Calculated properties

With DFT-r2SCAN, we obtain for an O atom (neighbours Zn at 2.00 Å (which has 4 O), Zn at 2.05 Å (4 O), In at 2.11 Å (6 O), In at 2.15 Å (5 O)) in low-density amorphous structure of InGaZnO$_4$ at 4.75 grams per cubic centimetre (defect-free, quenched sample 6) (remark: not checked against measurements; a learned potential made the glass) an O 1s binding energy shift in the initial-state approximation, relative to the O mean in the pristine film of -0.12 eV.